DFT results

compound	space group	case	method	remark	result
β-silicon nitride	P6₃/m, #176	Oᵢ, each chemical potential set to the energy per atom of the pure element	HSE06	a lower state may be missing; not checked against measurements	defect formation enthalpy with the Fermi energy at midgap 1.09 eV; favoured charge state with the Fermi energy at the middle of the band gap -2 e; E_f(q = +2, EF = E_VBM) 1.72 eV; E_f(q = +1, EF = E_VBM) 1.73 eV; E_f(q = 0, EF = E_VBM) 1.80 eV; E_f(q = -2, EF = E_VBM) 6.86 eV
2H-molybdenum disulfide	P6₃/mmc, #194	Zn_{Mo}, each chemical potential set to the energy per atom of the pure element	r2SCAN+rVV10 with HSE06 band edges	not checked against measurements	defect formation enthalpy with the Fermi energy at midgap 4.93 eV; favoured charge state with the Fermi energy at the middle of the band gap -1 e
orthorhombic tantalum(V) nitride	-	Cuᵢ, each chemical potential set to the energy per atom of the pure element	rev-vdW-DF2 with HSE06 band edges	a lower state may be missing; not checked against measurements	defect formation enthalpy with the Fermi energy at midgap 0.31 eV; favoured charge state with the Fermi energy at the middle of the band gap 1 e
periclase (magnesium oxide)	-	vanadium incorporated on the Mg sublattice, each chemical potential set to the energy per atom of the pure element	r2SCAN with HSE06 band edges	not checked against measurements	defect formation enthalpy with the Fermi energy at midgap 1.08 eV; favoured charge state with the Fermi energy at the middle of the band gap 1 e
GaAl₇N₈	Cm, #8	Wᵢ, ordered alloy, chemical potentials referenced to the elemental phases	HSE06	a lower state may be missing; a hybrid suits this metal reservoir poorly; not checked against measurements	defect formation enthalpy with the Fermi energy at midgap 9.97 eV; favoured charge state with the Fermi energy at the middle of the band gap 2 e; E_f(q = +4, EF = E_VBM) 1.44 eV; E_f(q = +3, EF = E_VBM) 2.60 eV; E_f(q = +2, EF = E_VBM) 4.74 eV; E_f(q = +1, EF = E_VBM) 7.67 eV
monoclinic zirconia	P2₁/c, #14	Cu_{Zr}, each chemical potential set to the energy per atom of the pure element	r2SCAN with HSE06 band edges	not checked against measurements	defect formation enthalpy with the Fermi energy at midgap 9.80 eV; favoured charge state with the Fermi energy at the middle of the band gap -2 e
3C-SiC	F-43m	Ge on Si's site, with the pure elements as reservoirs	r2SCAN with HSE06 band edges	not checked against measurements	defect formation enthalpy with the Fermi energy at midgap 1.40 eV; favoured charge state with the Fermi energy at the middle of the band gap 0.00 e
t-tellurium	-	Mgᵢ, each chemical potential set to the energy per atom of the pure element	rev-vdW-DF2 with HSE06 band edges	an unsure finite-size correction; a lower state may be missing; not checked against measurements	defect formation enthalpy with the Fermi energy at midgap -0.43 eV; favoured charge state with the Fermi energy at the middle of the band gap 2 e
diamond-cubic Ge	Fd-3m	W on Ge's site, with the pure elements as reservoirs	HSE06	an unsure finite-size correction; a hybrid suits this metal reservoir poorly; not checked against measurements	defect formation enthalpy with the Fermi energy at midgap 3.71 eV; favoured charge state with the Fermi energy at the middle of the band gap 0.00 e; E_f(q = 0, EF = E_VBM) 3.71 eV; E_f(q = -1, EF = E_VBM) 4.41 eV
zinc-blende GaAs	F-43m	interstitial Si, with the pure elements as reservoirs	rev-vdW-DF2 with HSE06 band edges	a lower state may be missing; not checked against measurements	defect formation enthalpy with the Fermi energy at midgap 3.70 eV; favoured charge state with the Fermi energy at the middle of the band gap 2 e
GeSi₃	P4̄m2, #115	Moᵢ, ordered alloy, chemical potentials referenced to the elemental phases	r2SCAN with HSE06 band edges	a lower state may be missing; not checked against measurements	defect formation enthalpy with the Fermi energy at midgap 2.52 eV; favoured charge state with the Fermi energy at the middle of the band gap 0.00 e
zinc-blende InP	F-43m	interstitial Ar, with the pure elements as reservoirs	rev-vdW-DF2 with HSE06 band edges	a lower state may be missing; not checked against measurements	defect formation enthalpy with the Fermi energy at midgap 3.65 eV; favoured charge state with the Fermi energy at the middle of the band gap 0.00 e